[r2SCAN+rVV10] monoclinic ZrO2(-111) ALD starting surface with 4.5 bridging hydroxyls (OH) per nm², reaction O-Zr(C5H5)(NMe2)2* + H2O → O-Zr(C5H5)(NMe2)(OH)* + HNMe2 (co-reactant's ligand exchange; following O-H* + ZrCp(NMe2)3 → O-Zr(C5H5)(NMe2)2* + HNMe2; the grafted Zr is bonded to two O of the surface), 1.33 nm² simulation cell: TS distance between the H and N atoms that become bonded = 1.48 Å, TS distance between the Zr and O atoms that become bonded = 2.26 Å, R(O-H) in the transition-state geometry, bond broken = 1.07 Å, TS bond length of the shorter of the two Zr–N bonds that are cleaved = 2.38 Å, TS bond length of the longer of the two Zr–N bonds that are cleaved = 2.98 Å, lower bound on the size of the imaginary frequency along the reaction coordinate at the TS = 231 1/cm
[r2SCAN+rVV10] hydroxylated α-Al2O3(0001), with 15.3 bridging OH per nm², reaction O-H* + O-SiMe2(NMe2)* → (O)2SiMe2* + HNMe2 (later ligand exchange; following O-H* + SiMe2(NMe2)2 → O-SiMe2(NMe2)* + HNMe2; the grafted Si is bonded to one O of the surface), 1.37 nm² cell: TS distance between the H and N atoms that become bonded = 1.08 Å, TS distance between the Si and O atoms that become bonded = 2.52 Å, R(O-H) in the transition-state geometry, bond broken = 1.53 Å, R(Si-N) in the transition-state geometry, bond broken = 1.93 Å, lower bound on the size of the imaginary frequency along the reaction coordinate at the TS = 161 1/cm
[r2SCAN+rVV10] bare TiN(100) slab, reaction HfCp2Me2 → C12H15Hf* + H* (by C-H scission, with the H going to the surface's N; HfCp2Me2 = bis(cyclopentadienyl)dimethylhafnium), 1.16 nm² periodic slab model: H–N separation at the saddle point for the bond that forms = 1.30 Å, C–H separation at the saddle point for the bond that breaks = 1.39 Å, lower bound for the imaginary normal-mode frequency of the first-order saddle point = 1186 1/cm
[r2SCAN+rVV10] α-cristobalite SiO2(101) with 2.4 OSiMe3 and 2.4 OH per nm², reaction O-H* + SiMe3(NMe2) → O-SiMe3* + HNMe2 (first ligand exchange), 1.63 nm² cell: TS distance between the H and N atoms that become bonded = 1.04 Å, TS distance between the Si and O atoms that become bonded = 2.45 Å, R(O-H) in the transition-state geometry, bond broken = 1.81 Å, R(Si-N) in the transition-state geometry, bond broken = 1.89 Å, lower bound on the size of the imaginary frequency along the reaction coordinate at the TS = 96 1/cm
[r2SCAN+rVV10] beta-Si3N4 (10-10) surface, 4.5 NH2/nm² + 4.5 NH/nm², reaction N-H* + SiMe3(NMe2) → N-SiMe3* + HNMe2 (first ligand exchange), 1.32 nm² simulation cell: TS distance between the H and N atoms that become bonded = 1.03 Å, TS distance between the Si and N atoms that become bonded = 2.53 Å, R(N-H) in the transition-state geometry, bond broken = 2.12 Å, R(Si-N) in the transition-state geometry, bond broken = 1.91 Å, lower bound on the size of the imaginary frequency along the reaction coordinate at the TS = 72 1/cm
[r2SCAN+rVV10] Cu (111), bare, reaction C4H4N* + H2O → pyrrole + OH* at a full inhibitor layer of pyrrole (bound by pyrrole → C4H4N* + ½ H2; 4.0 per nm²), 1.48 nm² periodic slab model: H–N separation at the saddle point for the bond that forms = 1.20 Å, O–H separation at the saddle point for the bond that breaks = 1.28 Å, shorter of the two scissile carbon–copper bond distances at the transition state = 2.33 Å, carbon–copper distance in the transition state for the longer of the two such bonds broken in the reaction = 2.80 Å, N–Cu separation at the saddle point for the bond that breaks = 3.39 Å, lower bound for the imaginary normal-mode frequency of the first-order saddle point = 602 1/cm